Relaxed structures from a DFT study of Ge on Si's site at the C core of the basal 90° Shockley partial in SiC (P63mc)

They can include metastable forms and reference structures, such as a clean host or a free molecule. Learned potentials proposed many of the starting structures, and made any amorphous part.

The defect in the dipole's cell (C448GeSi447, charge +2), relaxed in r2SCAN:
896
Lattice="19.5527 -20.1928 -1.5565 17.7566 20.1928 1.5522 0 0 12.3107" pbc="T T T"
C 8.89 -5.503 -0.064
C 17.57 -17.965 -0.012
Si 19.368 -17.339 -0.008
C 19.451 -15.449 -0.009
Si 15.941 -14.79 -0.011
Si 21.243 -14.822 -0.01
C 15.969 -12.903 -0.011
C 21.282 -12.921 -0.012
Si 14.207 -12.27 -0.012
Si 19.512 -12.286 -0.011
Si 24.85 -12.308 -0.02
C 14.205 -10.4 -0.013
C 19.52 -10.395 -0.011
C 24.863 -10.396 -0.014
Si 12.43 -9.786 -0.015
Si 17.743 -9.764 -0.011
Si 23.082 -9.757 -0.011
Si 28.433 -9.765 -0.016
C 12.412 -7.915 -0.02
C 17.721 -7.872 -0.01
C 23.075 -7.845 -0.009
C 28.441 -7.833 -0.009
Si 8.883 -7.35 -0.036
Si 14.172 -7.28 -0.013
Si 19.49 -7.242 -0.009
Si 24.856 -7.205 -0.008
Si 30.233 -7.213 -0.016
C 14.132 -5.405 -0.009
C 19.438 -5.35 -0.007
C 24.83 -5.288 -0.003
C 30.258 -5.291 -0.02
Si 10.645 -4.887 -0.02
Si 5.408 -4.811 -0.021
Si 15.876 -4.748 -0.007
Si 21.201 -4.71 -0.008
Si 32.08 -4.697 -0.011
Si 26.617 -4.631 0.028
C 10.655 -3.057 -0.011
C 5.488 -2.925 -0.018
C 15.779 -2.857 0.001
C 21.091 -2.812 -0.01
C 32.157 -2.787 -0.015
Si 13.992 -2.255 0.003
Si 3.788 -2.239 0.012
Si 19.268 -2.2 -0.005
Si 24.654 -2.132 0.011
Si 30.373 -2.123 -0.027
C 13.793 -0.367 0.027
C 19.065 -0.313 -0.001
C 35.994 -0.305 -0.002
C 26.568 -2.688 0.082
C 4.049 -0.346 0.073
Si 5.931 0.243 0.125
Si 11.998 0.227 0.068
Si 27.194 0.55 0.336
Si 9.414 0.19 1.19
C 8.072 -3.026 1.361
Si 25.06 0.539 1.43
C 9.006 2.073 1.351
C 20.222 -17.98 1.534
Si 22.034 -17.361 1.537
C 22.116 -15.466 1.53
C 16.803 -15.431 1.528
Si 23.919 -14.85 1.523
Si 18.585 -14.805 1.528
C 13.325 -12.881 1.527
C 18.622 -12.911 1.527
C 23.952 -12.938 1.522
Si 16.857 -12.278 1.527
Si 22.178 -12.295 1.526
C 11.55 -10.408 1.525
C 16.86 -10.397 1.527
C 22.19 -10.394 1.527
C 27.539 -10.408 1.523
Si 9.773 -9.803 1.522
Si 15.085 -9.773 1.526
Si 20.408 -9.762 1.528
Si 25.759 -9.758 1.526
C 9.765 -7.941 1.51
C 15.064 -7.892 1.525
C 20.391 -7.861 1.53
C 25.761 -7.833 1.53
Si 11.53 -7.322 1.525
Si 16.825 -7.255 1.529
Si 22.166 -7.228 1.53
Si 27.547 -7.197 1.534
C 6.256 -5.455 1.515
C 11.51 -5.463 1.528
C 16.775 -5.37 1.532
C 22.12 -5.331 1.532
C 27.555 -5.271 1.545
Si 8.029 -4.875 1.456
Si 13.243 -4.786 1.529
Si 18.528 -4.727 1.532
Si 23.891 -4.683 1.533
Si 29.381 -4.667 1.533
C 2.883 -2.872 1.541
C 13.171 -2.897 1.541
C 18.418 -2.832 1.535
C 23.783 -2.783 1.534
C 29.448 -2.762 1.533
Si 6.372 -2.357 1.526
Si 11.399 -2.313 1.524
Si 16.613 -2.217 1.542
Si 21.942 -2.181 1.533
Si 33.11 -2.182 1.53
C 21.707 -0.294 1.53
C 33.341 -0.284 1.51
Si 19.897 0.33 1.54
Si 35.158 0.34 1.531
Si 29.93 0.407 1.513
C 3.336 2.194 1.548
C 19.732 2.221 1.542
Si 5.163 2.796 1.54
Si 10.769 2.754 1.505
Si 16.158 2.822 1.546
Si 21.469 2.871 1.541
Si 31.861 2.903 1.543
C 5.246 4.698 1.537
C 10.689 4.659 1.532
C 16.072 4.712 1.543
C 21.4 4.751 1.545
C 31.92 4.782 1.543
Si 7.053 5.322 1.505
Si 12.471 5.314 1.54
Si 17.839 5.357 1.543
Si 23.146 5.41 1.549
Si 28.428 5.467 1.546
C 7.074 7.239 1.523
C 12.445 7.226 1.541
C 17.8 7.251 1.543
C 23.121 7.284 1.546
C 28.427 7.324 1.541
Si 10.656 7.855 1.538
Si 16.013 7.869 1.544
Si 21.342 7.891 1.544
Si 26.652 7.923 1.546
C 10.658 9.773 1.542
C 16.007 9.765 1.544
C 21.33 9.766 1.542
C 26.644 9.779 1.537
Si 14.229 10.4 1.544
Si 19.558 10.397 1.544
Si 24.867 10.387 1.539
C 14.25 12.309 1.547
C 19.571 12.287 1.545
C 24.866 12.252 1.534
Si 16.04 12.927 1.547
Si 21.347 12.9 1.542
C 16.092 14.824 1.55
C 21.388 14.781 1.543
Si 17.89 15.448 1.55
Si 27.654 -2.114 1.594
C 11.162 -0.425 1.589
C 1.334 -0.318 1.552
C 16.401 -0.331 1.56
Si 3.146 0.302 1.568
Si 14.575 0.285 1.584
C 14.389 2.177 1.55
C 30.083 2.29 1.554
C 24.921 2.381 1.551
Si 26.666 3.004 1.593
C 26.667 4.848 1.569
C 17.997 17.347 1.556
Si 16.25 17.991 1.554
C 28.152 -0.246 1.697
C 6.744 -0.521 1.761
C 8.279 -0.522 2.47
Si 8.81 -2.356 2.905
Si 8.883 -7.337 3.044
C 8.879 -5.479 3.019
Si 10.618 -4.83 3.048
Si 24.683 -2.132 3.044
C 30.779 -0.253 3.02
C 24.414 -0.243 3.004
Ge 7.935 2.719 2.954
C 7.954 4.712 3.03
C 17.567 -17.964 3.067
Si 19.364 -17.338 3.071
C 19.449 -15.448 3.068
Si 15.95 -14.778 3.068
Si 21.24 -14.821 3.067
C 15.975 -12.897 3.067
C 21.28 -12.92 3.065
Si 14.209 -12.272 3.068
Si 19.511 -12.286 3.067
Si 24.853 -12.31 3.06
C 14.207 -10.403 3.066
C 19.519 -10.395 3.067
C 24.865 -10.398 3.064
Si 12.433 -9.791 3.063
Si 17.742 -9.765 3.067
Si 23.083 -9.758 3.066
Si 28.432 -9.764 3.065
C 12.419 -7.925 3.058
C 17.72 -7.873 3.068
C 23.075 -7.845 3.068
C 28.441 -7.832 3.074
Si 14.174 -7.281 3.062
Si 19.489 -7.242 3.069
Si 24.857 -7.206 3.069
Si 30.233 -7.214 3.076
C 14.135 -5.406 3.064
C 19.437 -5.351 3.071
C 24.832 -5.291 3.069
C 30.259 -5.291 3.084
Si 5.408 -4.817 3.065
Si 15.875 -4.746 3.07
Si 21.2 -4.711 3.071
Si 32.084 -4.704 3.075
Si 26.62 -4.633 3.073
C 5.493 -2.939 3.073
C 10.577 -2.936 3.055
C 15.774 -2.853 3.078
C 21.087 -2.815 3.072
C 32.172 -2.8 3.08
C 26.573 -2.692 3.071
Si 3.779 -2.252 3.082
Si 13.982 -2.248 3.085
Si 19.267 -2.201 3.075
Si 30.4 -2.13 3.071
C 3.959 -0.356 3.112
C 13.704 -0.366 3.14
C 19.061 -0.315 3.075
C 35.991 -0.303 3.078
Si 5.752 0.229 3.149
Si 0.5 0.322 3.095
Si 17.252 0.312 3.087
Si 22.548 0.364 3.052
Si 32.556 0.373 3.06
C 5.993 2.113 3.071
C 11.665 2.118 3.086
C 17.077 2.204 3.083
C 22.36 2.248 3.081
C 32.702 2.258 3.078
C 27.527 2.374 3.141
Si 13.456 2.781 3.09
Si 18.828 2.846 3.08
Si 24.07 2.938 3.101
Si 34.485 2.876 3.078
Si 29.28 3.005 3.087
C 13.38 4.68 3.081
C 18.745 4.73 3.081
C 24.034 4.802 3.098
C 29.299 4.85 3.081
Si 9.765 5.292 3.066
Si 15.158 5.335 3.083
Si 20.501 5.378 3.082
Si 31.071 5.442 3.081
Si 25.783 5.453 3.103
C 9.762 7.217 3.076
C 15.124 7.238 3.083
C 20.465 7.263 3.082
C 25.772 7.313 3.088
Si 7.977 7.863 3.07
Si 13.334 7.858 3.082
Si 18.683 7.88 3.082
Si 23.994 7.909 3.084
Si 29.312 7.926 3.081
C 13.332 9.766 3.084
C 18.673 9.766 3.082
C 23.984 9.772 3.079
Si 11.553 10.415 3.082
Si 16.898 10.398 3.083
Si 22.211 10.393 3.081
C 11.567 12.342 3.086
C 16.917 12.297 3.085
C 22.217 12.272 3.08
Si 13.366 12.946 3.085
Si 18.699 12.917 3.084
Si 23.99 12.871 3.073
C 18.751 14.808 3.087
C 13.408 14.851 3.087
Si 20.537 15.426 3.085
Si 15.22 15.463 3.088
C 15.32 17.366 3.09
Si 18.907 17.977 3.096
Si 11.822 0.217 3.186
Si 27.853 0.573 3.413
Si 8.345 0.204 4.302
C 8.057 -3.007 4.495
Si 29.991 0.544 4.501
C 8.823 2.054 4.548
C 20.22 -17.978 4.61
Si 22.03 -17.358 4.615
C 22.115 -15.464 4.605
C 16.801 -15.433 4.607
Si 18.584 -14.806 4.608
Si 23.917 -14.849 4.599
C 13.323 -12.887 4.606
C 18.621 -12.912 4.606
C 23.951 -12.938 4.598
Si 16.857 -12.278 4.607
Si 22.177 -12.295 4.603
C 11.55 -10.408 4.602
C 16.859 -10.396 4.606
C 22.19 -10.394 4.605
C 27.538 -10.409 4.601
Si 9.774 -9.804 4.597
Si 15.085 -9.771 4.604
Si 20.409 -9.761 4.606
Si 25.759 -9.758 4.604
C 9.766 -7.943 4.583
C 15.063 -7.889 4.604
C 20.393 -7.86 4.607
C 25.76 -7.832 4.608
Si 11.529 -7.32 4.588
Si 16.824 -7.255 4.606
Si 22.169 -7.226 4.608
Si 27.542 -7.188 4.613
C 6.256 -5.461 4.597
C 11.509 -5.457 4.581
C 16.774 -5.37 4.609
C 22.127 -5.326 4.609
C 27.533 -5.248 4.623
Si 8.021 -4.867 4.555
Si 13.249 -4.797 4.603
Si 18.527 -4.727 4.61
Si 23.903 -4.676 4.608
Si 29.336 -4.619 4.61
C 2.885 -2.867 4.623
C 13.185 -2.918 4.613
C 18.416 -2.833 4.613
C 23.816 -2.767 4.601
C 29.333 -2.636 4.606
Si 11.417 -2.366 4.626
Si 6.376 -2.3 4.609
Si 16.613 -2.217 4.617
Si 21.954 -2.179 4.605
Si 33.122 -2.181 4.61
C 1.348 -0.318 4.644
C 16.413 -0.331 4.624
C 21.713 -0.295 4.588
C 33.346 -0.285 4.607
Si 14.598 0.287 4.64
Si 19.897 0.331 4.607
Si 35.156 0.34 4.618
Si 25.116 0.398 4.59
C 3.351 2.188 4.64
C 14.403 2.18 4.624
C 19.728 2.22 4.618
C 24.962 2.287 4.628
C 30.132 2.385 4.621
Si 10.691 2.68 4.606
Si 5.184 2.782 4.636
Si 16.164 2.825 4.622
Si 21.464 2.871 4.617
Si 31.893 2.943 4.62
C 10.655 4.618 4.611
C 5.253 4.688 4.617
C 16.076 4.714 4.62
C 21.398 4.752 4.621
C 26.665 4.836 4.644
C 31.937 4.808 4.619
Si 7.06 5.308 4.595
Si 12.453 5.294 4.617
Si 17.841 5.358 4.62
Si 23.141 5.421 4.626
Si 28.427 5.456 4.629
C 7.077 7.231 4.609
C 12.437 7.215 4.619
C 17.802 7.252 4.621
C 23.118 7.291 4.623
C 28.427 7.318 4.621
Si 10.654 7.855 4.616
Si 16.014 7.87 4.621
Si 21.34 7.893 4.621
Si 26.652 7.921 4.624
C 10.658 9.774 4.62
C 16.007 9.765 4.622
C 21.328 9.768 4.62
C 26.644 9.777 4.615
Si 14.23 10.402 4.622
Si 19.557 10.397 4.621
Si 24.869 10.389 4.616
C 14.25 12.311 4.624
C 19.57 12.287 4.623
C 24.867 12.257 4.611
Si 16.04 12.928 4.624
Si 21.346 12.899 4.62
C 16.092 14.825 4.626
C 21.387 14.779 4.622
Si 17.89 15.449 4.627
C 17.997 17.349 4.634
Si 16.248 17.991 4.631
Si 27.389 -2.085 4.662
C 6.592 -0.404 4.689
Si 3.173 0.297 4.67
Si 26.666 2.985 4.667
C 11.028 -0.537 4.838
C 26.898 -0.238 4.763
C 9.485 -0.566 5.519
Si 8.976 -2.392 5.971
C 17.57 -17.965 6.144
Si 19.367 -17.339 6.149
C 19.451 -15.448 6.147
Si 15.94 -14.79 6.145
Si 21.242 -14.822 6.146
C 15.969 -12.903 6.144
C 21.281 -12.921 6.143
Si 14.207 -12.27 6.143
Si 19.512 -12.286 6.144
Si 24.852 -12.312 6.137
C 14.205 -10.4 6.142
C 19.52 -10.395 6.144
C 24.864 -10.399 6.142
Si 12.43 -9.786 6.14
Si 17.743 -9.764 6.144
Si 23.083 -9.758 6.144
Si 28.433 -9.765 6.141
C 12.412 -7.915 6.135
C 17.721 -7.872 6.145
C 23.076 -7.846 6.146
C 28.441 -7.833 6.147
Si 8.883 -7.351 6.119
Si 14.172 -7.28 6.143
Si 19.49 -7.242 6.146
Si 24.857 -7.205 6.147
Si 30.233 -7.213 6.14
C 8.89 -5.503 6.091
C 14.132 -5.404 6.146
C 19.438 -5.35 6.148
C 30.258 -5.291 6.135
Si 10.646 -4.888 6.136
Si 5.408 -4.812 6.134
Si 15.875 -4.748 6.149
Si 21.201 -4.71 6.147
Si 32.079 -4.697 6.145
C 10.656 -3.059 6.146
C 5.488 -2.926 6.137
C 21.091 -2.812 6.145
C 32.157 -2.787 6.14
Si 30.373 -2.123 6.128
C 24.274 -0.261 6.108
C 30.64 -0.225 6.084
Si 22.499 0.361 6.136
Si 32.505 0.376 6.129
C 11.698 2.12 6.146
Si 7.955 2.72 6.1
C 7.957 4.645 6.127
Si 9.759 5.281 6.145
Si 7.978 7.864 6.149
C 24.83 -5.289 6.152
Si 26.617 -4.632 6.183
C 15.778 -2.856 6.156
C 26.568 -2.688 6.237
Si 13.991 -2.254 6.159
Si 3.787 -2.239 6.167
Si 19.268 -2.2 6.151
Si 24.654 -2.132 6.167
C 13.79 -0.366 6.183
C 4.049 -0.346 6.227
C 19.065 -0.313 6.154
C 35.994 -0.305 6.154
Si 11.994 0.228 6.227
Si 0.493 0.324 6.171
Si 17.245 0.312 6.167
C 6.095 2.14 6.184
C 17.075 2.204 6.163
C 22.354 2.248 6.154
C 32.693 2.257 6.156
C 27.516 2.357 6.217
Si 13.471 2.794 6.155
Si 18.827 2.844 6.16
Si 24.068 2.94 6.15
Si 34.482 2.873 6.159
Si 29.271 2.962 6.175
C 13.385 4.687 6.157
C 18.745 4.729 6.16
C 24.033 4.802 6.158
C 29.294 4.824 6.167
Si 15.162 5.338 6.158
Si 20.501 5.376 6.161
Si 31.065 5.433 6.16
Si 25.783 5.451 6.176
C 9.758 7.211 6.152
C 15.126 7.24 6.159
C 20.465 7.263 6.16
C 25.772 7.312 6.165
Si 13.335 7.857 6.157
Si 18.683 7.88 6.16
Si 23.994 7.908 6.162
Si 29.312 7.927 6.158
C 13.334 9.764 6.159
C 18.673 9.765 6.16
C 23.984 9.771 6.156
Si 11.555 10.411 6.16
Si 16.898 10.398 6.161
Si 22.211 10.393 6.158
C 11.573 12.331 6.164
C 16.917 12.298 6.163
C 22.217 12.271 6.158
Si 13.368 12.944 6.165
Si 18.699 12.918 6.162
Si 23.991 12.868 6.152
C 13.414 14.847 6.168
C 18.75 14.809 6.165
Si 20.538 15.429 6.164
Si 15.223 15.462 6.167
C 15.327 17.364 6.17
Si 18.908 17.978 6.176
Si 5.931 0.243 6.279
Si 27.195 0.551 6.491
Si 9.407 0.201 7.359
C 8.071 -3.029 7.517
Si 8.029 -4.877 7.612
Si 25.06 0.539 7.586
C 8.969 2.094 7.574
C 20.225 -17.98 7.69
Si 22.038 -17.361 7.693
C 22.116 -15.466 7.686
C 16.802 -15.431 7.683
Si 23.919 -14.851 7.678
Si 18.584 -14.805 7.684
C 13.325 -12.882 7.683
C 18.621 -12.911 7.683
C 23.952 -12.939 7.678
Si 16.857 -12.278 7.682
Si 22.178 -12.296 7.682
C 11.55 -10.408 7.68
C 16.859 -10.397 7.682
C 22.19 -10.395 7.683
C 27.539 -10.41 7.679
Si 9.773 -9.803 7.678
Si 15.085 -9.773 7.682
Si 20.408 -9.762 7.684
Si 25.76 -9.759 7.681
C 9.765 -7.941 7.665
C 15.064 -7.892 7.68
C 20.391 -7.862 7.685
C 25.761 -7.834 7.685
Si 11.53 -7.322 7.68
Si 16.825 -7.255 7.684
Si 22.166 -7.229 7.685
Si 27.547 -7.197 7.689
C 6.256 -5.455 7.671
C 11.51 -5.464 7.684
C 16.775 -5.37 7.687
C 22.12 -5.331 7.687
C 27.555 -5.271 7.7
Si 13.243 -4.786 7.684
Si 18.528 -4.727 7.687
Si 23.891 -4.684 7.688
Si 29.381 -4.667 7.688
C 2.884 -2.87 7.697
C 13.17 -2.896 7.697
C 18.418 -2.832 7.69
C 23.783 -2.783 7.689
C 29.448 -2.762 7.688
Si 6.372 -2.359 7.681
Si 11.397 -2.312 7.681
Si 16.613 -2.217 7.697
Si 21.942 -2.181 7.688
Si 33.11 -2.182 7.685
Si 27.654 -2.114 7.749
C 11.159 -0.422 7.748
C 1.337 -0.317 7.708
C 16.401 -0.331 7.715
C 21.708 -0.294 7.685
C 33.34 -0.284 7.666
Si 3.15 0.303 7.724
Si 14.575 0.285 7.739
Si 19.897 0.33 7.695
Si 35.158 0.34 7.687
Si 29.93 0.407 7.668
C 3.347 2.194 7.708
C 14.39 2.178 7.706
C 19.732 2.221 7.697
C 30.082 2.29 7.709
C 24.921 2.381 7.706
Si 5.18 2.797 7.701
Si 10.756 2.756 7.672
Si 16.158 2.822 7.702
Si 21.469 2.871 7.696
Si 31.86 2.903 7.698
Si 26.666 3.004 7.748
C 5.246 4.697 7.692
C 10.689 4.659 7.687
C 16.072 4.712 7.698
C 21.4 4.751 7.7
C 26.667 4.848 7.724
C 31.92 4.782 7.698
Si 7.056 5.307 7.665
Si 12.471 5.314 7.695
Si 17.839 5.357 7.698
Si 23.146 5.41 7.704
Si 28.428 5.467 7.701
C 7.076 7.229 7.683
C 12.444 7.225 7.697
C 17.8 7.251 7.699
C 23.121 7.284 7.701
C 28.427 7.325 7.697
Si 10.655 7.851 7.694
Si 16.013 7.869 7.699
Si 21.342 7.891 7.699
Si 26.652 7.923 7.701
C 10.658 9.771 7.698
C 16.007 9.765 7.7
C 21.33 9.766 7.697
C 26.644 9.779 7.692
Si 14.229 10.4 7.7
Si 19.558 10.397 7.699
Si 24.867 10.387 7.694
C 14.25 12.309 7.703
C 19.571 12.287 7.7
C 24.866 12.252 7.69
Si 16.04 12.927 7.702
Si 21.347 12.9 7.697
C 16.092 14.824 7.705
C 21.388 14.781 7.699
Si 17.89 15.448 7.706
C 17.997 17.347 7.712
Si 16.25 17.991 7.71
C 6.743 -0.523 7.914
C 28.152 -0.246 7.852
C 8.276 -0.529 8.626
Si 8.808 -2.359 9.06
Si 7.943 2.717 9.124
C 17.567 -17.964 9.222
Si 19.364 -17.338 9.225
C 19.448 -15.447 9.223
Si 15.95 -14.777 9.223
Si 21.24 -14.821 9.222
C 15.975 -12.897 9.223
C 21.28 -12.92 9.22
Si 14.209 -12.272 9.223
Si 19.511 -12.286 9.222
Si 24.854 -12.314 9.214
C 14.207 -10.403 9.221
C 19.519 -10.395 9.223
C 24.866 -10.4 9.22
Si 12.433 -9.791 9.219
Si 17.742 -9.765 9.222
Si 23.084 -9.759 9.222
Si 28.433 -9.765 9.22
C 12.419 -7.925 9.214
C 17.72 -7.873 9.223
C 23.076 -7.846 9.224
C 28.441 -7.833 9.229
Si 8.883 -7.338 9.2
Si 14.174 -7.281 9.218
Si 19.489 -7.242 9.224
Si 24.857 -7.206 9.224
Si 30.233 -7.214 9.231
C 8.879 -5.479 9.174
C 14.135 -5.406 9.219
C 19.437 -5.352 9.226
C 24.832 -5.291 9.224
C 30.259 -5.291 9.239
Si 5.408 -4.817 9.22
Si 10.618 -4.831 9.204
Si 15.875 -4.746 9.226
Si 21.2 -4.711 9.226
Si 32.084 -4.704 9.23
Si 26.62 -4.633 9.228
C 5.493 -2.94 9.228
C 10.576 -2.937 9.211
C 15.775 -2.853 9.233
C 21.088 -2.815 9.227
C 32.172 -2.801 9.235
C 26.573 -2.692 9.227
Si 3.783 -2.248 9.237
Si 13.982 -2.248 9.24
Si 19.267 -2.201 9.23
Si 24.683 -2.132 9.2
Si 30.4 -2.13 9.227
C 19.062 -0.315 9.23
C 30.779 -0.253 9.175
C 35.992 -0.303 9.233
C 24.414 -0.243 9.16
Si 17.253 0.312 9.242
Si 22.548 0.364 9.207
Si 32.556 0.373 9.215
C 6.065 2.131 9.223
C 11.668 2.119 9.241
C 17.079 2.204 9.238
C 22.36 2.248 9.236
C 32.701 2.258 9.234
Si 13.458 2.782 9.245
Si 18.829 2.846 9.235
Si 34.485 2.877 9.234
Si 29.28 3.005 9.242
C 7.953 4.641 9.182
C 13.38 4.68 9.236
C 18.746 4.731 9.237
C 29.299 4.85 9.236
Si 9.759 5.277 9.221
Si 15.159 5.335 9.238
Si 20.501 5.378 9.238
Si 31.071 5.442 9.236
C 9.758 7.207 9.231
C 15.124 7.238 9.238
C 20.466 7.263 9.238
C 25.772 7.313 9.243
Si 7.978 7.86 9.226
Si 13.333 7.858 9.238
Si 18.683 7.88 9.237
Si 23.994 7.909 9.239
Si 29.312 7.926 9.236
C 13.332 9.766 9.239
C 18.673 9.766 9.238
C 23.984 9.771 9.234
Si 11.553 10.414 9.237
Si 16.899 10.398 9.238
Si 22.211 10.393 9.236
C 11.567 12.342 9.241
C 16.918 12.298 9.24
C 22.217 12.271 9.235
Si 13.366 12.946 9.24
Si 18.699 12.917 9.24
Si 23.99 12.87 9.229
C 18.751 14.808 9.243
C 13.408 14.851 9.242
Si 20.538 15.427 9.24
Si 15.22 15.463 9.244
C 15.32 17.366 9.246
C 13.706 -0.366 9.295
C 3.968 -0.35 9.267
Si 5.765 0.24 9.303
Si 11.825 0.218 9.342
Si 0.502 0.322 9.251
C 27.527 2.374 9.296
Si 24.07 2.938 9.256
C 24.034 4.802 9.253
Si 25.783 5.453 9.258
Si 18.908 17.978 9.251
Si 27.852 0.573 9.568
Si 8.341 0.211 10.446
C 8.056 -3.009 10.649
C 8.797 2.079 10.649
C 9.766 -7.943 10.738
Si 11.529 -7.32 10.744
C 11.509 -5.457 10.736
Si 8.02 -4.868 10.71
C 21.713 -0.295 10.743
Si 25.116 0.398 10.746
Si 29.991 0.544 10.657
Si 7.063 5.293 10.744
C 20.219 -17.978 10.762
Si 22.029 -17.358 10.765
C 22.115 -15.464 10.759
C 16.801 -15.434 10.762
Si 18.584 -14.806 10.763
Si 23.918 -14.849 10.753
C 13.323 -12.887 10.762
C 18.621 -12.912 10.762
C 23.951 -12.938 10.753
Si 16.857 -12.278 10.762
Si 22.177 -12.295 10.758
C 11.55 -10.408 10.757
C 16.859 -10.396 10.762
C 22.19 -10.394 10.76
C 27.539 -10.409 10.755
Si 9.774 -9.804 10.753
Si 15.085 -9.771 10.76
Si 20.409 -9.761 10.761
Si 25.759 -9.758 10.759
C 15.063 -7.89 10.759
C 20.393 -7.86 10.762
C 25.76 -7.832 10.763
Si 16.824 -7.255 10.761
Si 22.169 -7.226 10.763
Si 27.542 -7.188 10.768
C 6.256 -5.462 10.752
C 16.774 -5.37 10.764
C 22.127 -5.326 10.764
C 27.533 -5.248 10.778
Si 13.249 -4.797 10.758
Si 18.527 -4.727 10.765
Si 23.903 -4.676 10.763
Si 29.336 -4.619 10.765
C 2.886 -2.865 10.777
C 13.185 -2.918 10.768
C 18.417 -2.833 10.768
C 23.816 -2.767 10.756
C 29.333 -2.636 10.761
Si 11.418 -2.365 10.78
Si 6.375 -2.299 10.764
Si 16.614 -2.218 10.772
Si 21.954 -2.179 10.76
Si 33.122 -2.181 10.766
Si 27.389 -2.085 10.818
C 6.593 -0.403 10.845
C 1.351 -0.318 10.799
C 16.415 -0.331 10.779
C 33.346 -0.285 10.762
Si 3.177 0.298 10.824
Si 14.601 0.287 10.795
Si 19.897 0.331 10.763
Si 35.156 0.34 10.772
C 3.362 2.188 10.791
C 14.407 2.18 10.777
C 19.728 2.22 10.774
C 24.962 2.287 10.784
C 30.132 2.385 10.776
Si 10.688 2.682 10.753
Si 5.201 2.782 10.784
Si 16.167 2.825 10.776
Si 21.464 2.871 10.773
Si 31.893 2.943 10.775
Si 26.666 2.985 10.822
C 10.656 4.618 10.766
C 5.253 4.687 10.772
C 16.076 4.714 10.775
C 21.398 4.752 10.776
C 26.665 4.836 10.799
C 31.937 4.808 10.775
Si 12.454 5.294 10.772
Si 17.842 5.358 10.776
Si 23.141 5.421 10.781
Si 28.427 5.456 10.784
C 7.079 7.221 10.76
C 12.436 7.214 10.774
C 17.802 7.252 10.776
C 23.118 7.291 10.778
C 28.427 7.318 10.777
Si 10.653 7.851 10.771
Si 16.015 7.87 10.776
Si 21.34 7.893 10.777
Si 26.652 7.921 10.779
C 10.658 9.772 10.775
C 16.008 9.765 10.777
C 21.328 9.768 10.775
C 26.644 9.777 10.77
Si 14.23 10.402 10.777
Si 19.557 10.397 10.777
Si 24.869 10.388 10.772
C 14.25 12.311 10.779
C 19.57 12.287 10.778
C 24.867 12.256 10.767
Si 16.04 12.928 10.779
Si 21.346 12.899 10.775
C 16.092 14.825 10.781
C 21.387 14.779 10.777
Si 17.89 15.449 10.782
C 17.998 17.349 10.789
Si 16.249 17.992 10.787
C 26.898 -0.238 10.918
C 11.031 -0.536 10.989
C 9.487 -0.562 11.66
Si 8.976 -2.389 12.122
C 30.64 -0.225 12.239
Si 7.956 2.719 12.231
C 24.273 -0.261 12.263
Si 0.493 0.324 12.325
Si 17.245 0.312 12.322
Si 22.499 0.361 12.292
Si 32.505 0.376 12.285
C 6.097 2.14 12.342
C 11.704 2.12 12.291
C 17.075 2.204 12.318
C 22.354 2.248 12.309
C 32.693 2.257 12.311
Si 13.474 2.794 12.306
Si 18.828 2.844 12.315
Si 24.068 2.94 12.306
Si 34.482 2.873 12.314
Si 29.271 2.962 12.331
C 7.957 4.644 12.283
C 13.386 4.687 12.311
C 18.745 4.729 12.315
C 24.033 4.802 12.314
C 29.294 4.824 12.322
Si 9.76 5.281 12.301
Si 15.162 5.338 12.312
Si 20.501 5.376 12.316
Si 31.065 5.433 12.315
Si 25.783 5.451 12.331
C 9.758 7.21 12.309
C 15.126 7.24 12.314
C 20.466 7.263 12.316
C 25.772 7.312 12.32
Si 7.977 7.864 12.301
Si 13.335 7.857 12.312
Si 18.683 7.88 12.316
Si 23.994 7.908 12.317
Si 29.312 7.926 12.314
C 13.334 9.764 12.314
C 18.673 9.766 12.316
C 23.984 9.771 12.312
Si 11.555 10.411 12.314
Si 16.898 10.398 12.316
Si 22.211 10.393 12.314
C 11.573 12.331 12.318
C 16.917 12.298 12.318
C 22.217 12.27 12.313
Si 13.368 12.944 12.32
Si 18.699 12.918 12.317
Si 23.991 12.868 12.308
C 13.414 14.847 12.323
C 18.751 14.809 12.32
Si 20.538 15.43 12.319
Si 15.223 15.462 12.322
C 15.327 17.364 12.326
Si 18.909 17.979 12.331
C 27.516 2.357 12.373
